Computed values

tetragonal MnGa(110)/hexagonal CdSe(11-20) contact / r2SCAN+rVV10 with HSE06 band edges (remark: this method failed a lab check: a barrier's change between two metals on one substrate) / n-type SBH -0.36 eV / p-type SBH 1.82 eV
Cr(110) on LaScO3(100) (orthorhombic perovskite structure) / r2SCAN+rVV10 with HSE06 band edges / n-type SBH 1.46 eV
Te substituting for Ge at the Al(001)/Ge(001) interface, areal density 1.55 × 10¹⁴ cm⁻² / DFT-r2SCAN (remark: a lone dopant may differ; an idealized interface; this method failed its lab check) / electron barrier height 0.14 eV / p-type Schottky barrier height 0.21 eV
Cd2SeTe(110)/TiAl interface / r2SCAN with HSE06 band edges (remark: this method failed a lab check: a barrier's change between two contacts on one III–V crystal; this method failed a lab check: a barrier's change between two nitrides or other such compounds on Si or Ge) / n-type SBH -0.44 eV / p-type SBH 1.54 eV
hexagonal Ti(10-10)/rhombohedral NaBiO3(0001) contact / r2SCAN+rVV10 with HSE06 band edges (remark: this method failed a lab check: a barrier's change between two metals on one substrate) / n-type SBH -0.63 eV / p-type SBH 3.27 eV
rhombohedral Bi(01-15)/cubic CdS(100) contact / r2SCAN+rVV10 with HSE06 band edges (remark: this method failed a lab check: a barrier's change between two metals on one substrate) / n-type SBH 0.50 eV / p-type SBH 1.61 eV
cubic TmTl(110)/HfO2(011) (Pbca) contact / r2SCAN+rVV10 with HSE06 band edges (remark: this method failed a lab check: a barrier's change between two metals on one substrate; 4f levels left out) / n-type SBH 0.88 eV / p-type SBH 5.13 eV
hexagonal Mg(10-11)/monoclinic Y2SiO5(10-1) contact / r2SCAN+rVV10 with HSE06 band edges (remark: this method failed a lab check: a barrier's change between two metals on one substrate) / n-type SBH 1.27 eV / p-type SBH 5.29 eV